Simulation summary

When the reaction O-Sn(NMe2)3* → O-SnH(NMe2)2* + MeN=CH2 (β-hydride elimination; following O-H* + Sn(NMe2)4 → O-Sn(NMe2)3* + HNMe2; the grafted Sn is bonded to one O of the surface) on α-cristobalite SiO$_{2}$(101) surface with a single-silanol density of 4.9 nm⁻² (1.63 nm² cell) is calculated with transition-state theory on HSE06-D3(BJ)//r2SCAN+rVV10 (remark: not checked against measurements), the base-10 logarithm of the barrier-crossing rate constant in s⁻¹ at 100 °C is -17.2, the base-10 logarithm of the barrier-crossing rate constant in s⁻¹ at 200 °C is -10.8, the base-10 logarithm of the barrier-crossing rate constant in s⁻¹ at 300 °C is -6.6 and the base-10 logarithm of the barrier-crossing rate constant in s⁻¹ at 400 °C is -3.7. We ran optB88-vdW//r2SCAN+rVV10 on WCl5 adsorbed on a full inhibitor layer of acetylacetone (enol) (bound by Hacac + NH2* → C5H7O2* + NH3; 3.4 per nm²), less one molecule per cell, on amorphous Si$_{3}$N$_{4}$ with 4.3×10¹⁴ cm⁻² NH$_{2}$ and 4.3×10¹⁴ cm⁻² NH (1.16 nm² cell) (remark: not checked against measurements; one patch of a glass that a learned potential made; the slab has a lower form) and found that its adsorption energy for molecular (undissociated) adsorption, negative if favourable is -1.88 eV. When wurtzite AlN with Mg on 25% of the cation sites and Ta on 12.5% of the cation sites ((0001) film at +3% biaxial strain, one quasi-random Al30Mg12Ta6N48 cell, uniform polarization reversal through the layered hexagonal structure) is calculated with r²SCAN (remark: the same calculation in r2SCAN+rVV10 missed its lab check; real films switch at far lower fields), the intrinsic coercive field from the maximum slope of the switching path, forward is 7.7 MV/cm and the intrinsic coercive field for backward switching, from the steepest slope of the energy path is 6.6 MV/cm. We ran optB88-vdW//rev-vdW-DF2 on dissociation of adsorbed CH$_{2}$CH into adsorbed C$_{2}$H$_{2}$ and an adsorbed H atom on Si-terminated IrSi(011) (axes b < a < c) (remark: not checked against measurements) and found that its reaction energy for separately adsorbed reactants and products is 0.23 eV.